In1 Sr1 (Pm-3m) was studied in DFT-PBEsol, where its theoretical band-gap energy equals 0.00 eV. Cr1 P1 Ti1 (P-62m) (under an applied pressure of 15 GPa) was studied in DFT-PBEsol, where its theoretical band-gap energy equals 0.00 eV.